Calculated properties

Within r2SCAN, a neutral Hf vacancy in Hf3Zr3In [P63/m] (28-atom cell) is found to have an average outward relaxation of the first-neighbor shell around the defect of 0.005 Å and a greatest distance moved by any host atom of 0.157 Å.
Within r2SCAN, a neutral fluorine vacancy defect (site 3 of 3) in MgMoF5 [#15] (28 atoms/cell) (remark: not the ground state) is found to have an average outward relaxation of the first-neighbor shell around the defect of -0.042 Å and a greatest distance moved by any host atom of 0.274 Å.
Within r2SCAN, a neutral selenium vacancy defect (next to 4 Zn) in Hg3Zn5S5Se3 [#156] (48 atoms/cell) is found to have an average outward relaxation of the first-neighbor shell around the defect of -0.145 Å and a greatest distance moved by any host atom of 0.849 Å.
A neutral platinum vacancy defect (site 4 of 4) in Ti2Pt9In [#123] (24 atoms/cell) was studied in r2SCAN, where its average outward relaxation of the first-neighbor shell around the defect equals -0.041 Å and its greatest distance moved by any host atom equals 0.193 Å.
Within r2SCAN, neutral titanium on the tin site in Ti2Sn [#139] (27 atoms/cell) is found to have an average outward relaxation of the first-neighbor shell around the defect of 0.008 Å and a greatest distance moved by any host atom of 0.127 Å.
Neutral iridium on the rhodium site (site 1 of 2) in IrRh2Zn [#119] (32 atoms/cell) was studied in r2SCAN, where its average outward relaxation of the first-neighbor shell around the defect equals 0.001 Å and its greatest distance moved by any host atom equals 0.015 Å.
A neutral aluminum vacancy defect in TiNbAl2 [#123] (32 atoms/cell) was studied in r2SCAN, where its average outward relaxation of the first-neighbor shell around the defect equals -0.020 Å and its greatest distance moved by any host atom equals 0.058 Å.
Within r2SCAN+D3(BJ), neutral tellurium on the selenium site (next to 3 Hf) in HfZrSe2Te2 [#164] (48 atoms/cell) is found to have an average outward relaxation of the first-neighbor shell around the defect of 0.066 Å and a greatest distance moved by any host atom of 0.080 Å.
Within r2SCAN, neutral lanthanum on the gold site in LiLa2AuO2Te2 [#115] (32 atoms/cell) is found to have an average outward relaxation of the first-neighbor shell around the defect of 0.256 Å and a greatest distance moved by any host atom of 1.491 Å.
Within r2SCAN, a neutral aluminum vacancy defect (site 5 of 5) in GaAl5As5Sb [#6] (48 atoms/cell) is found to have an average outward relaxation of the first-neighbor shell around the defect of -0.267 Å and a greatest distance moved by any host atom of 0.708 Å.
Within r2SCAN, a neutral tellurium vacancy defect in Ge6SSe4Te [#156] (48 atoms/cell) is found to have an average outward relaxation of the first-neighbor shell around the defect of -0.230 Å and a greatest distance moved by any host atom of 1.121 Å.
Within PBEsol, a neutral Ni vacancy in Rb2NiF4 [I4/mmm] (28-atom cell) is found to have an average outward relaxation of the first-neighbor shell around the defect of 0.312 Å and a greatest distance moved by any host atom of 0.450 Å.